First-principles data

Rb2TeSe2 (space group Cmc21), (010) surface, ending in Rb over Rb and 2 Se; r2SCAN+rVV10; isotropic surface stress f (tensile positive): 0.1 N/m
TbTc2 (space group P63/mmc), (0001) surface, ending in half a plane of Tc over Tb; r²SCAN; isotropic surface stress f (tensile positive): 2.9 N/m
FeGa4Al (space group I4/mcm), (101) surface, ending in half a plane of Ga2Al over Ga; r²SCAN; isotropic surface stress f (tensile positive): 0.6 N/m
YbPdAl (space group Pnma, no. 62), (100)-oriented surface, outermost layer Yb, subsurface Al; r²SCAN; isotropic surface stress f (tensile positive): 1.4 N/m